Computed values

Formula & Symmetry & Functional & Remark & ΔE_mix vs. R3̄c Fe₂O₃ and R3̄c Ga₂O₃ [meV per atom] \\
\hline
FeGa₃O₆ & R3 & PBE & doubtful: it includes the strain energy of another functional's geometry & 18.38 \\